HISS run on F_O defect in a-In-Ga-Zn-O with a cation ratio of In:Ga:Zn = 5:1:6, O site with Zn nearest neighbors at 1.91, 1.93, 1.94 and 1.98 Å before doping, EC − EF = 0, energies referred to ½F₂ and ½O₂ (remark: a learned potential made the glass; not checked against measurements; one site in one model) finished: formation energy (charge +1) = -0.60 eV, formation energy (charge -1) = -0.06 eV
DD-PBE0 run on O interstitial in amorphous InGaZnO₄ (cooling rate 3 K/ps), at a site where it rests at charge 0 as a peroxide ion, with O bonded to Ga at 1.93 Å, Ga at 1.94 Å, and O bonded to In at 2.25 Å, Zn at 2.38 Å, Fermi level at the conduction band minimum, against ½O2 (remark: a learned potential made the glass; not checked against measurements, and a related check on crystals missed; one site in one model) finished: formation energy (charge 0) = 1.02 eV, formation energy (charge -2) = -1.40 eV
RPBE//rev-vdW-DF2 run on Al(CH3CH(CH2)CH3)(Me-amd) adsorbed on Al/Ir-terminated IrAl(110), Me-amd: N,N'-dimethylacetamidinate (remark: the same calculation in rev-vdW-DF2 missed its lab check) finished: formation energy (against Al(s), CH4(g), NH3(g) and H2(g)) = 6.75 eV
r²SCAN+rVV10//rev-vdW-DF2 run on Al atom adsorbed on the Ru(10-11) surface (remark: the same calculation in rev-vdW-DF2 missed its lab check) finished: formation energy (against Al(s)) = -1.55 eV